Simulation summary

formula; system; method; minimum Ga–In distance reached in the cell [Å]; shortest In-In interatomic distance in the supercell during the trajectory [Å]
InGaAs2; As recoil, zinc blende with CuAu ordering, recoil atom bonded to 2 Ga and 2 In, 144-atom cell, T = 0 K, recoil about 3° off [-1-1-1], 2° away from the closest nearest-neighbour bond direction, passing 0.1 Å from the In atom 2.6 Å ahead, one MD trajectory, recoil energy 11.9 eV; r2SCAN molecular dynamics; 2.69; 2.70